Simulation summary

When ordered Cd0.25Zn0.75O (space group P-43m) is calculated with DFT-PBEsol, the softest optical mode frequency at q = 0 (negative if unstable) is 93.15 cm^-1.
We ran PET-OMAD-S (machine-learned potential) on ordered SrTe0.75Se0.25 (space group Pm-3m) and found that its mean atomic volume is 34.5 A^3/atom.